Simulation summary

compound  symmetry  case  functional  remark  result
BaNd2CuO5  P4/mbm, #127  -  HSE06 hybrid DFT  4f levels left out  calculated lowest direct bandgap 3.88 eV; calculated band gap including spin-orbit coupling 3.59 eV
Y2GeSe  R-3m, #166  -  r2SCAN meta-GGA  -  heat of formation -1.6 eV atom⁻¹
Ba3NiO4  R-3c, #167  -  r2SCAN meta-GGA  -  heat of formation -2.4 eV atom⁻¹
As2TeS2  R-3m, #166  -  r²SCAN+rVV10  -  volume per atom 23 A^3/atom
Mg2HgF6  P42/mnm, #136  -  HSE06 hybrid DFT  -  calculated lowest direct bandgap 5.27 eV
LaNi3Si2  Imma, #74  -  r2SCAN meta-GGA  -  heat of formation -0.6 eV atom⁻¹
CaLaGe3  Fmmm  wavelength: 555, thickness: 200  PBEsol, from the optical spectrum  -  Drude plasma energy ħω_p 2.08 eV
Ag2CdSnTe4  I-42m, #121  (001) face  r²SCAN+rVV10  -  surface formation energy 0.3 J/m²
Bi3W2SbO12  P1, #1  temperature: 900, doping: 19  r2SCAN meta-GGA  -  electron Fermi-surface complexity factor (carrier density 10¹⁹ cm⁻³, T = 900 K) 1.0; best-to-worst-axis S²σ ratio at 900 K, at the electron concentration that maximises the best-axis S²σ 111.1; Fermi surface complexity factor at a hole concentration of 10¹⁹ cm⁻³ and 900 K 0.1; ratio of the maximum p-type power factor along the best axis to the worst-axis power factor at the same carrier concentration and 900 K 8.0
Hf4ON  P21/c, #14  -  r2SCAN meta-GGA  -  volumetric mass density 13.49 g/cm³; energy relative to the most stable decomposition products 41 meV/atom; cohesive energy 7.13 eV atom⁻¹; total DOS at the Fermi energy 0.43 per eV per atom
Sc3Te4  R3m, #160  -  r²SCAN, for the best-conducting or the mean polarisation  -  threshold energy for interband transitions to give ε″ = 1 (most conductive or averaged polarisation) 0.45 eV
Ta3AlC2  P63/mmc  -  HSE06, intrinsic part, bands filled at 300 K  -  spin Hall conductivity (HSE06) -687 ħ/e S/cm; HSE06 spin Hall conductivity with spin polarization parallel to the spin current 309 ħ/e S/cm